DFT results

Within r²SCAN, the (0001) surface plane of hexagonal CaCuP [P6₃/mmc] (terminated by half a plane of Ca, with CuP beneath) is found to have a mean of the two principal surface stresses (tension positive) of 0.3 N/m.
Within r²SCAN, the (130) surface of Nb3GaC [Cmcm] (ending in Ga over Nb) is found to have a mean of the two principal surface stresses (tension positive) of 2.2 N/m.
The (0001) surface plane of NiAs-type chromium monoantimonide (terminated by half a plane of Sb, with Cr beneath) was studied in r²SCAN, where its mean of the two principal surface stresses (tension positive) equals 0.1 N/m.
The (001) surface plane of orthorhombic Sc₄SiS₂ [Cmcm] (terminated by half a plane of Sc, with S, Sc and ScSi beneath) was studied in r²SCAN, where its mean of the two principal surface stresses (tension positive) equals 1.3 N/m.